* PrS₆Y₃ (P2₁/m): r2SCAN+rVV10 E_f -2.4 eV/atom
* Cd₂Ge₂K₂O₇ (P3̄1m): PBE0 calculated E_g (direct) 4.68 eV, calculated electronic band gap E_g with SOC included 4.38 eV, density 5.08 g/cc, energy relative to competing phases 11 meV per atom
* Y3FeO6 (R-3): r2SCAN+U bulk modulus 157 GPa
* Cu₅Ga₃Sc₂ (R3̄m), spin-orbit: if heavy: DFT-r2SCAN logarithmic average phonon frequency ω_log in r2SCAN, including any spin-orbit correction 12.2 meV, clean-limit λ_L (r2SCAN, SOC-corrected where applicable) 53 nm, ξ_0 (clean limit, r2SCAN + any SOC correction) 1288 nm, λ⟨ω²⟩ (r2SCAN, with any SOC correction) 112 meV², B_c(0 K) 4 mT